Simulation summary

r2SCAN+rVV10 predicts that DyRb2Te4Y [P2/m] has a CBM effective mass of 0.51 mₑ.